formula & system & method & remark & U_eff (q = +1) [eV] & U_eff (q = 0) [eV] & U_eff (q = -1) [eV] \\
\hline
O_i near the SiO2/4H-SiC interface on the polar c-plane faces & 0.7 Å into the amorphous SiO2 from interface 1, the Si face, (0001), of 4H-SiC against SiO2, bonded to 1 C + 1 Si at charge +2, bonded to 1 Si at charge -2 & TASK & one site in one model; the same calculation in HSE06 missed its lab check & -0.10 & 3.11 & -0.22 \\